crystal & system & theory & remark & result \\
\hline
reaction TiBr4* + Al* → TiBr3* + AlBr* on Al-terminated γ-TiAl(110) & - & r2SCAN+rVV10//rev-vdW-DF2 & this method puts whole depositions too far uphill; the energy of spin polarization is rev-vdW-DF2's; the slab's lower magnetic state isn't used & reaction energy relative to isolated adsorbed species, without coadsorbate interactions -0.61 eV \\
Si(100)-(2×1):H with one H per dimer atom & reaction Si-H* + GeCl4 → Si-Cl* + GeHCl3, cell footprint 1.18 nm² & HSE06-D3(BJ)//r2SCAN+rVV10 & not checked against measurements & reaction energy from the separated reactants to the adsorbed products -0.83 eV; ΔE$_r$ for non-interacting reactants going to non-interacting products -0.45 eV; E$_{des}$ of the gaseous product 0.38 eV \\
hydroxylated (101) surface of α-cristobalite SiO$_2$, 4.9 OH nm⁻², all single silanols & reaction O-SiH2I* + OH → O-SiH2(OH)* + I (ligand's substitution by a radical; following O-H* + SiH2I2 → O-SiH2I* + HI; the grafted Si is bonded to one O of the surface), cell cross-section 1.63 nm² parallel to the surface & RPBE//r2SCAN+rVV10 & not checked against measurements & energy change on going from the separated reactants to the separated products -2.11 eV; reaction energy at the most stable site found, from separated reactants to separated products -2.23 eV; reaction energy from separated reactants to adsorbed products, before desorption -1.93 eV; desorption energy of the gas-phase product -0.18 eV \\
surface reaction CHCHCHCHCCCHCH(a) → CHCHCCCHCH(a) + C$_2$H$_2$(a) over Si-terminated IrSi(011) (axes b < a < c) & - & RPBE//rev-vdW-DF2 & not checked against measurements & reaction energy relative to isolated adsorbed species, without coadsorbate interactions -0.16 eV \\
cyclo[CCHCHCHCH](ads) → cyclo[CCCHCHCH](ads) + H(ads) on the Al-terminated (001) surface of θ-CuAl$_2$ & - & RPBE//rev-vdW-DF2 & not checked against measurements; the surface itself rearranges & reaction energy relative to isolated adsorbed species, without coadsorbate interactions 0.36 eV \\
bare Ru(0001) slab & reaction [C5H14NSi]* + AlMe3 → Me* + [C5H14NSi]AlMe2* (AlMe3 = trimethylaluminium) at a full inhibitor layer of (dimethylamino)trimethylsilane (bound by SiMe3(NMe2) → SiC5H14N* + ½ H2; 1.9 per nm²), cell footprint 1.57 nm² & r2SCAN+rVV10 & not checked against measurements; other bonds change too & reaction energy from the separated reactants to the adsorbed products -0.94 eV \\
CH$_2$CHCHCH$_2$O* + O* → CH$_2$CHCHCHO* + OH* on Rh(211) & - & rev-vdW-DF2 & not checked against measurements & reaction energy relative to isolated adsorbed species, without coadsorbate interactions -0.89 eV \\
W(110) with 0.9 Cl per nm² on its terrace & etch step *W + *Cl → WCl(g) (the W is an adatom, and takes Cl from the terrace), 1.13 nm² cell & r2SCAN+rVV10 & not checked against measurements & ΔE$_{rxn}$ before desorption of the products 0.36 eV; reaction energy to the adsorbed product in its lowest form found 0.05 eV \\